First-principles data

| Crystal | Symmetry | System | Method | Remark | Result |
|---|---|---|---|---|---|
| Ru | P63/mmc | ordered alloy with Ga on 1 of 16 Ru sites, neutral Ru15Ga cell of symmetry P-6m2, in tension along [0001], other stresses relaxed | r²SCAN | run without spin, though a magnetic state lies lower at the highest stress | lateral strain ε_lat parallel to [2-1-10] at 15% axial extension -2.9 %; lateral strain ε_lat parallel to [2-1-10] at 17.5% axial extension -3.3 % |
| cubic AlCo | Pm-3m, no. 221 | stretched along [111] with all other stress components relaxed to a constant 4 GPa hydrostatic pressure, stress and strain in excess of their hydrostatic values | r²SCAN | run without spin, though a magnetic state lies lower at the highest stress | lateral strain normal to both the tensile axis and [1-10] at 15% elongation -2.7 %; lateral strain normal to both the tensile axis and [1-10] at 17.5% elongation -3.2 %; lateral strain normal to both the tensile axis and [1-10] at 20% elongation -3.7 %; lateral strain normal to both the tensile axis and [1-10] at 22.5% elongation -4.1 %; lateral strain normal to both the tensile axis and [1-10] at 25% elongation -4.6 %; lateral strain normal to both the tensile axis and [1-10] at 27.5% elongation -5.0 % |
| cubic AlNi | Pm-3m, no. 221 | stretched along [210], otherwise unconstrained | r²SCAN | past the first instability in r2SCAN | lateral strain normal to both the tensile axis and [001] at 30% elongation -7.2 %; lateral strain normal to both the tensile axis and [001] at 32.5% elongation -7.8 %; lateral strain normal to both the tensile axis and [001] at 35% elongation -8.4 %; lateral strain normal to both the tensile axis and [001] at 37.5% elongation -9.0 %; lateral strain normal to both the tensile axis and [001] at 40% elongation -9.6 %; lateral strain normal to both the tensile axis and [001] at 42.5% elongation -10.2 % |
| cubic NZr | Fm-3m, no. 225 | stretched along [110], otherwise unconstrained | r²SCAN | past the first instability in r2SCAN | lateral strain normal to both the tensile axis and [001] at 37.5% elongation -5.5 %; lateral strain normal to both the tensile axis and [001] at 40% elongation -5.3 %; lateral strain normal to both the tensile axis and [001] at 42.5% elongation -5.0 %; lateral strain normal to both the tensile axis and [001] at 45% elongation -4.6 % |